Calculated properties

At the r2SCAN+rVV10//rev-vdW-DF2 level, Ir(cyclo[CCH2CH2CHCHCH2CH2CH])(MeCp) adsorbed on Ir(111) precovered with 3.7 N per nm² (surface cell area 1.61 nm²) (remark: the same calculation in rev-vdW-DF2 missed its lab check on clean surfaces; an adsorbate's ring lies on the surface, and has nearly left its metal) shows a formation energy referenced to solid Ir and gas-phase CH4 and H2 of 13.35 eV and a change in adsorption energy relative to the clean surface (positive = weaker binding) of 0.79 eV.